## amorphous indium gallium oxide with an atomic In:Ga ratio of 1:1, In atom (bonded to 6 O; 2.24 Å from the defect) at an O vacancy (charge +2; the missing O was bonded to 1 In and 2 Ga; nearest metals In at 2.2 Å, Ga at 2.4 Å, Ga at 2.8 Å, In at 2.9 Å and In at 3.4 Å)
r2SCAN meta-GGA results
remark: such values missed their lab check, which had only other elements; a learned potential made the glass; includes a lasting rearrangement of the glass
nuclear quadrupole interaction constant C_Q(¹¹⁵In): 219 MHz
asymmetry η_Q of the quadrupole coupling tensor: 0.59

## substitutional N on the O site in amorphous Ga-Zn-O (Ga:Zn = 2:1), site: O, original bonds: O–Ga 1.83 Å, O–Ga 1.84 Å, O–Zn 2.02 Å
DD-PBE0 results
remark: a learned potential made the glass; not checked against measurements, and a related check on crystals missed; one site in one model
energy of reaction of ½N2 with the oxygen vacancy of charge 0 to give a filled site of charge -1 (Fermi level at the bottom of the conduction band, negative if energetically favourable): -0.59 eV
energy of reaction of ½N2 with the oxygen vacancy of charge +2 to give a filled site of charge -1 (Fermi level at the bottom of the conduction band, negative if energetically favourable): -3.13 eV

## amorphous indium gallium oxide with an atomic In:Ga ratio of 1:2, O atom (neighbours Ga at 1.96 Å (which has 5 O), Ga at 2.02 Å (5 O), In at 2.14 Å (5 O), Ga at 2.24 Å (6 O)), pristine, quenched model 1, 1 eV broadening, energies calibrated against the measured ZnO peak
r2SCAN with half a core hole results
remark: not checked against measurements; a learned potential made the glass
maximum cross-section σ_max of the 1st of 3 O K-edge absorption peaks: 1.48 Mb
X-ray absorption cross-section σ at the 2nd of 3 O K-edge peaks: 0.89 Mb
O K-edge XANES intensity at the top of peak 3 of 3 (as a cross section): 0.50 Mb

## DMATMS adsorbed on the bare Au(111) surface, molecularly adsorbed at 0.86 per nm²
r2SCAN+rVV10 results
remark: the real surface's reconstruction is left out
E_def,surf: 0.05 eV
distortion energy of the adsorbate, E_dist,ads: 0.13 eV
interaction energy of the deformed adsorbate and surface: -1.18 eV
adsorption energy contribution from nonlocal vdW correlation: -0.64 eV

## wurtzite GaN (P63mc), F on N's site next to Zn on Ga's site, in its lowest form at each charge
HSE06 hybrid DFT results
remark: a charge isn't stable at this strain; not checked against measurements
CTL (+1/-1) referenced to the valence band edge, cell volume changed hydrostatically by +1.5%: 3.165 eV
(+1/-1) charge transition level above the VBM at +2% biaxial strain in the (001) plane: 3.140 eV

## monoclinic HfO2, Ca–W defect pair (Ca(Hf)–W(Hf)), charge -1, spin 1/2, about C1 symmetry, nucleus: W with 7 O at 1.90 to 2.22 Å, part of the defect and with the most spin
PBEsol on HSE06 geometries results
local spin population from Voronoi analysis: 0.670 electrons

## SiC (P63mc), 6H polytype, in shear on (0001) along [1-100], other stresses relaxed
HSE06 on r2SCAN geometries results
remark: the same calculation in r2SCAN missed its lab check
theoretical strength in shear τ_th (estimated at the strain of the r²SCAN stress peak): 32.2 GPa

## Ag(111) (clean surface), ordered monolayer of the carboxylic acid C7H6O2 (R-COOH → RCOO* + ½ H2, R = phenyl), molecular coverage 3.97 nm⁻², 2 per periodic cell
optB88-vdW on rev-vdW-DF2 geometries results
remark: not checked against measurements; noisy by about 0.05 eV
work function of the bare surface: 4.80 eV

## (2×1) oxygen-covered Mo(110) surface at half-monolayer coverage in threefold sites, reaction InMe3 → InMe2* + Me* (dissociative adsorption), 1.12 nm² slab cell
r2SCAN+rVV10 results
zero-point energy correction to the adsorption energy before reaction: 0.01 eV
change in zero-point energy from the separated reactants to the product: 0.07 eV

## beta-Ga2O3, Mg–Sn defect pair (Mg(Ga)–Sn(Ga)), charge 0, on the Ga site with 6 O at 1.94 to 2.07 Å, atom: Sn with 6 O at 1.99 to 2.12 Å, part of the defect
r2SCAN meta-GGA results
QTAIM atomic charge of Sn in the ground state: 2.55 e

## polar orthorhombic Hf0.5Zr0.5O2 (space group Pca2₁), (101) thin film, in-plane biaxial strain +1%, one Hf16Zr16O64 quasirandom supercell, homogeneous ferroelectric switching along the Pbcm path in which O²⁻ penetrates the cation planes
r2SCAN meta-GGA results
remark: the same calculation in r2SCAN+rVV10 missed its lab check; real films switch at far lower fields
intrinsic coercive field from the maximum slope of the switching path, forward: 17.6 MV/cm
ideal coercive field from the steepest point of the switching energy profile, backward: 17.5 MV/cm

## In3AlAs4 (P-43m), Ta replacing In (Ta(In)), alloy with an ordered atomic arrangement
DD-RSH-CAM results
E_ZPL (electron capture, initial charge +2): 0.84 eV
relaxation energy for electron capture in charge state +2: 0.11 eV
average phonon energy ⟨ħω⟩ for electron trapping at a defect of charge +2: 30 meV
Huang–Rhys factor S (lower bound, electron capture, q = +2): 3.8
classical barrier for nonradiative electron capture in the +2 charge state: 1.16 eV
luminescence band maximum for radiative capture of an electron by the defect with charge +2: 0.73 eV